TlSb2I3 [C2/m, monoclinic] by r2SCAN+rVV10 => theoretical band gap 0.50 eV
Ta8WRe3Au12 [P4/mmm, tetragonal] by Meep, on r2SCAN => wire-grid extinction ratio at 365 nm 44.0 dB, wire-grid transmittance at 365 nm 62 %
Nb4MoGaAl2 [I4/mcm, tetragonal] by linear response in r2SCAN => electron-phonon coupling λ 0.44
Hf6MoZn5 [Cmmm, orthorhombic] by r²SCAN => product of λ and the phonons' mean square energy in r2SCAN 80 meV², logarithmic mean energy of the phonons that couple in r2SCAN 12.4 meV
sulfur(IV) oxide (SO2) [Aea2, orthorhombic] by r2SCAN+rVV10 => formation energy -1.08 eV/atom
Y2Al3Ge [R-3m, rhombohedral] by r²SCAN => formation energy -0.58 eV/atom
PbLa2O5 [Pnma, orthorhombic] by r²SCAN => density 6.87 g/cm³, energy above competing phases 36 meV/atom, cohesive energy 5.83 eV/atom
rhombohedral bismuth(III) telluride, temperature: 300 by r2SCAN+rVV10 => lattice thermal conductivity in its best direction at 300 K by the Boltzmann equation in r2SCAN 2.21 W/(m K), mean lattice thermal conductivity with one isotope of each element at 300 K by the Boltzmann equation in r2SCAN 1.73 W/(m K), share of the heat-carrying phonons' scattering that is by four-phonon collisions at 300 K by the Boltzmann equation in r2SCAN 8.8 %, free path beyond which half of the heat is carried at 300 K by the Boltzmann equation in r2SCAN 23.5 nm, lattice thermal conductivity along a at 300 K by the Boltzmann equation in r2SCAN 2.21 W/(m K), lattice thermal conductivity along b at 300 K by the Boltzmann equation in r2SCAN 2.21 W/(m K) [experiment: thermal conductivity 2 W/(m K) (single crystal, 2.3e+19 carriers per cm³, in the basal plane, 300 K, n-type)]
Na2MgSi [F-43m, cubic] by r2SCAN's bands fitted to HSE06's (with spin-orbit coupling) => band gap of the bands used, in HSE06 with spin-orbit coupling 0.49 eV
Hg2CdZnS4 [I-42m, tetragonal] by HSE06 => theoretical least direct gap 1.40 eV
MgZnS2 [P-4m2] by HSE06 => theoretical band gap 3.62 eV
PbSnTe2 [R-3m, rhombohedral] by HSE06 => theoretical band gap 0.66 eV